{"compound": "beta-N₄Si₃", "system": "N-on-Si antisite, total magnetization (μB): 1 for q = +2, 0 for q = +1", "method": "r2SCAN", "remark": "a lower electronic state was found; one vibration describes it poorly; one charge would lose its carrier to a band; such values missed their lab check", "energy of the effective phonon mode at charge +2, 1D configuration coordinate for the +2/+1 transition [meV]": 42, "SHR in charge state +1, from the geometry of charge state +2": 17, "energy of the effective phonon mode at charge +1, 1D configuration coordinate for the +2/+1 transition [meV]": 53, "photoluminescence linewidth at 0 K for recombination of a conduction-band electron with the defect in charge state +2 [eV]": 0.41}
{"compound": "adsorbed SiClOC(CH₃)(CHC(CH₃)(O)) on CoSi₂(110) with Co/Si termination", "method": "r2SCAN+rVV10//rev-vdW-DF2", "remark": "the same calculation in rev-vdW-DF2 missed its lab check", "formation energy, gas references CH₄, H₂O, SiH₄, HCl and H₂ [eV]": 2.41}
{"compound": "aqueous reaction of H₂SO₄ with SiF₃–N(SiH₃)₂ (a molecular model of silicon nitride) to cleave the Si–N linkage", "system": "associative mechanism, 3 additional explicit waters, preformed etchant complex at 1 mol/L", "method": "r2SCAN-D4/SMD//B3LYP-D4", "remark": "this method missed its lab check", "free energy of the adduct INT4 relative to the isolated reactants at 25 °C [kJ mol⁻¹]": 23.9, "G_rel of the 5th TS (Si-N bond scission, T = 25 °C, referenced to separated reactants) [kJ mol⁻¹]": 32.1, "Gibbs free energy of the product complex relative to the separated reactants at 25 °C [kJ mol⁻¹]": -9.1}
{"compound": "zinc-blende GeSi", "system": "Nb incorporated on the Si sublattice, ordered structure, charge state -1, 2 unpaired electrons, phonon-carrier scattering neglected, defect concentration 1×10²⁰ cm⁻³, T = 300 K, RTA", "method": "r2SCAN + T-matrix and Boltzmann transport", "remark": "this method missed its lab check on dopants that give free carriers; leaves out scattering by the defect's spin or reorientation; the real, disordered material conducts heat much less well", "phonon frequency at 50% cumulative lattice thermal conductivity [THz]": 1.4, "mean free path below which phonons carry 50% of the heat [nm]": 670}
{"compound": "the reaction cyclo[CCHCHCHCH]* → cyclo[CCCHCHCH]* + H* on Al-terminated Al3Ti(110)", "method": "harmonic transition-state theory on RPBE//rev-vdW-DF2", "log10(kf/s⁻¹) at 200 °C": 1.4, "log10(kf/s⁻¹) at 300 °C": 3.4, "log10(kf/s⁻¹) at 400 °C": 4.8, "lg(k_rev/s⁻¹) at 300 °C, site-normalised, unit coverages": 4.4}
{"compound": "a-In–Ga–Zn–O with cation ratio In:Ga:Zn = 5:1:6", "system": "O atom (bonded to 4 In; 2.67 Å from the defect) at an O vacancy holding two H (charge +2; as one H on metal and a hydroxyl; the missing O was bonded to 3 In; nearest metals In at 2.0 Å, In at 2.3 Å, In at 2.6 Å, In at 2.9 Å and In at 3.3 Å)", "method": "r2SCAN", "remark": "not checked against measurements; a learned potential made the glass; without the cell's charged background, about 0.2 eV higher per unit of positive charge; with the core hole its sign may differ", "initial-state O 1s binding energy relative to the average for oxygen in the defect-free film [eV]": 0.32, "initial-state oxygen 1s core-electron binding energy minus that of the same atom without the defect [eV]": 0.31}
{"compound": "SiHCH₂CHCH₂/CoSi(100) with mixed Co/Si termination", "method": "r2SCAN+rVV10//rev-vdW-DF2", "remark": "the same calculation in rev-vdW-DF2 missed its lab check; the slab's lower magnetic state isn't used", "ΔEf (vs. CH₄(g), SiH₄(g), H₂(g)) [eV]": 1.15}
{"compound": "the reaction MoO2(NH2)Cl* → MoO2(NH2)* + Cl* on Mo/N-terminated β-Mo2N(001)", "method": "harmonic transition-state theory on optB88-vdW//rev-vdW-DF2", "remark": "the same calculation in rev-vdW-DF2 missed its lab check on barriers; the program warned about an electronic state", "log10(kf/s⁻¹) at 200 °C": 8.7, "log10(kf/s⁻¹) at 300 °C": 9.4, "log10(kf/s⁻¹) at 400 °C": 10.0, "lg(k_rev/s⁻¹) at 300 °C, site-normalised, unit coverages": 12.5}